HSE06 + SOC gives C₁₆H₈Cl₂Cu₂N₄O₂ [P1̄] (remark: The electrons are so heavy that they may hop rather than move in bands, which the calculation assumes) a Seebeck coefficient S of the undoped material in its most conductive direction at 600 K of 569 uV/K, a Seebeck coefficient S of the undoped material in its most conductive direction at 900 K of 462 uV/K, an undoped Seebeck coefficient along the second-best conducting direction at 600 K of -650 uV/K, an undoped Seebeck coefficient along the second-best conducting direction at 900 K of -446 uV/K, an intrinsic S at T = 600 K along the principal axis with the smallest σ of 431 uV/K and an intrinsic S at T = 900 K along the principal axis with the smallest σ of 298 uV/K.